Calculated properties

## cubic ordered In0.75Al0.25As in P-43m, No. 215, F_i center, an ordered alloy
HSE06 hybrid DFT results
remark: a lower state may be missing; this method missed its lab check
highest thermodynamically stable charge state: 1 e
lowest stable defect charge state: -1 e

## sellaite (MgF2), In_Mg center
r2SCAN with HSE06 band edges results
remark: this method missed its lab check
highest thermodynamically stable charge state: 1 e
lowest stable defect charge state: -1 e